DFT results

Calculations on cubic zirconium nitride with DFT-PBEsol yield a lattice constant a of 4.554 Å. Experiment gives ZrN (Fm-3m) a = 4.567 Å (NaCl type).
Calculations on Ga3As2Sb in Cm with DFT-PBE yield a lattice constant a of 7.229 Å, a cell parameter along the b axis of 12.53 Å and a lattice parameter c of 4.181 Å.
With DFT-PBEsol, we obtain for substitutional germanium on the aluminum site (Ge_Al) in GaAlO3 in R3c (1 in every 8 substituted) a lattice constant a of 4.928 Å, a lattice parameter c of 13.28 Å, a mean dopant–neighbour distance over the 6 closest atoms of 2.023 Å and a relative change in volume per atom of 2.190 %.
With DFT-PBE, we obtain for TaNb4CN4 in P-6m2 a lattice constant a of 2.977 Å and a lattice parameter c of 14.39 Å.